Computed values

When orthorhombic Cl3FrInTl (space group Cmmm) is calculated with GGA-PBEsol (remark: doubtful: the cell and its end members may not have kept one structure), the ΔE_mix vs. I4/mmm FrTl2Cl3 and I4/mmm FrIn2Cl3 is 0.071 meV atom⁻¹.